compound	case	functional	remark	equilibrium charge state for EF = E_VBM of a-In2O3 [e]	charge state of lowest formation energy at the conduction band minimum of amorphous In2O3 [e]
O_i near the a-HfO2/a-In2O3 interface	1.7 Å into the amorphous HfO2 from interface 2, bonded to 2 In + 1 O at charge +2, bonded to 2 Hf + 1 In at charge -2	DFT (r2SCAN)	one site in one model; shallow levels aren't counted; includes a wider rearrangement of the stack; the defect moves or rebonds away from this site; its depth differs with its charge	2	-2